DFT results

Ni4GeSi (Pmn2_1, No. 31) by DFT (LDA) → N(E) within ~0.4 eV of E_F 0.441 states/eV per atom
TaNbRu6 (P4/mmm), neutral Ta vacancy, 32-atom cell by MS2 → N(E) within ~0.4 eV of E_F 1.146 states/eV per atom
C14 Mg2Y (P6_3/mmc, No. 194), Mg_Y^0, 36 atoms/cell by DFT-PBEsol → N(E) within ~0.4 eV of E_F 1.015 states/eV per atom
CrFeB4 (P-6m2, No. 187) by r2SCAN+rVV10 → N(E) within ~0.4 eV of E_F 0.436 states/eV per atom
GePbSi2C3Sn (Cm, No. 8) by PBE+D3 → N(E) within ~0.4 eV of E_F 0.106 states/eV per atom
Co2Ta3Nb3S12 (P321) by DFT-PBE → N(E) within ~0.4 eV of E_F 0.476 states/eV per atom
HfTe2 (P-3m1), neutral O interstitial, 27-atom cell by DFT-PBE → N(E) within ~0.4 eV of E_F 0.232 states/eV per atom
TaWCo6 (P-6m2, No. 187), Ni_Co (site 2 of 2), 8.33% Ni-doped, under +0.75% (0001) epitaxial strain by DFT (LDA) → N(E) within ~0.4 eV of E_F 0.884 states/eV per atom
LiIn2Ag (P4/mmm, No. 123) by DFT-r2SCAN → N(E) within ~0.4 eV of E_F 0.317 states/eV per atom, LiAg3–LiIn3 mixing energy (Pm-3m endmembers as reference) -19.28 meV per atom
TiSn2Se6 (R-3, No. 148) by r2SCAN+rVV10 → N(E) within ~0.4 eV of E_F 0.363 states/eV per atom
HfTiMo2Si4 (Pmm2, No. 25), Ge_Si (next to 2 Hf, 3 Mo, 6 Si and 1 Ti), 6.25% Ge substitution by DFT-PBE → N(E) within ~0.4 eV of E_F 0.613 states/eV per atom
MoNbSe4 (P-6m2, No. 187), Bi_Mo, 1 of 4 replaced by GFN1-xTB (tight binding) (remark: doubtful: it relaxed to a cell whose proportions differ from the given one's by over 8%) → N(E) within ~0.4 eV of E_F 0.741 states/eV per atom
zinc-blende SnGe by DFT-PBE → N(E) within ~0.4 eV of E_F 0.077 states/eV per atom, modulus of rigidity (Hill average) 28.56 GPa, VRH Young's modulus 70.82 GPa, stiffness matrix element C11 73.18 GPa, stiffness matrix element C12 31.43 GPa, stiffness matrix element C44 35.23 GPa
Ti3Nb3Al2C4 (P-3m1, No. 164) by DFT-PBE → N(E) within ~0.4 eV of E_F 0.323 states/eV per atom
Fe3PtNi8 (Pmmm, No. 47), Co_Ni (site 1 of 5), 12.5% Co substitution by DFT-PBEsol → N(E) within ~0.4 eV of E_F 0.837 states/eV per atom, spin polarization ratio near the Fermi energy -50.23 %, total spin magnetic moment of the cell 14.67 μ_B, maximum spin magnetic moment on a single atom 2.863 μ_B
GeSi9C4 (Cm), neutral C vacancy (site 1 of 4), 42-atom cell by DFT-r2SCAN → N(E) within ~0.4 eV of E_F 0.128 states/eV per atom